Simulation summary

crystal; symmetry; functional; result
lanthanum nickel neptunium oxide LaNiNpO6; P-31c, no. 163; r²SCAN+U; magnitude of the spin contribution to the nickel magnetic moment in the presence of SOC 1.66 μB
ruthenium zinc tin germanide Ru4Zn2SnGe; P4/mmm, no. 123; r2SCAN; "magnitude of the spin contribution to the ruthenium magnetic moment in the presence of SOC 0.25 μB; net spin moment with SOC 1.01 μB per formula unit"